First-principles data

formula  space group  functional  result
C2H5Cl5GaP5  P21/c  r2SCAN+rVV10  shortest C–H distance 1.09 Å; shortest C–P distance 1.80 Å; shortest P–Cl distance 2.03 Å; smallest phosphorus–phosphorus separation d_min 2.16 Å; shortest Ga–Cl distance 2.18 Å
Ra2PuS6  P42/nmc  r2SCAN+rVV10  smallest sulfur–sulfur separation d_min 2.06 Å; shortest Pu–S distance 2.77 Å; shortest Ra–S distance 3.29 Å
ScMgPd6  P4/mmm  r²SCAN  shortest Mg–Pd distance 2.79 Å; smallest palladium–palladium separation d_min 2.79 Å; shortest Sc–Pd distance 2.79 Å
Mg5NiCu4  P4/mmm  r²SCAN  shortest Mg–Ni distance 2.64 Å; shortest Mg–Cu distance 2.69 Å